| Crystal | Symmetry | Theory | Harmonic mean of the directional hole effective masses [m0] | Highest Γ-point phonon frequency of the simulation cell [cm^-1] |
|---|---|---|---|---|
| A-type Lu2O3 | P-3m1, trigonal | DFT (PBEsol) | 0.845 | 614.4 |